Simulation summary

## BaAlGeN3 (space group P21)
HSE results
calculated smallest direct gap: 4.17 eV
calculated band gap with SOC: 4.17 eV
density: 5.69 g/cm³
energy relative to competing phases: 20 meV per atom

## AgCuCdGeSe4 (space group I-4)
HSE results
calculated smallest direct gap: 0.82 eV
calculated band gap with SOC: 0.73 eV

## beta-moly disilicide (space group P6222)
HSE results
calculated smallest direct gap: 1.11 eV
calculated band gap with SOC: 0.53 eV

## ordered In0.5Al0.5N (space group Pna21)
HSE results
calculated smallest direct gap: 2.82 eV
calculated band gap with SOC: 2.81 eV
density: 5.58 g/cm³
energy relative to competing phases: 53 meV per atom
measured: In0.5Al0.5N (alloy, wurtzite, P63mc): optical gap 2.56 eV (film, sputtered on sapphire, degenerate n-type 10^20-10^21 cm-3, Burstein-Moss shifted)

## SrLaAlVO6 (space group I-4)
HSE results
calculated smallest direct gap: 2.55 eV
density: 5.99 g/cm³
energy relative to competing phases: 34 meV per atom

## ordered Mg0.5Cd0.5Te (space group R-3m)
HSE results
calculated smallest direct gap: 0.43 eV
calculated band gap with SOC: 0.00 eV

## K6Bi2O (space group C2/c)
r2SCAN+rVV10 results
calculated smallest direct gap: 0.61 eV

## Zn5In4Ga4S17 (space group I-4)
HSE results
calculated smallest direct gap: 2.90 eV
calculated band gap with SOC: 2.88 eV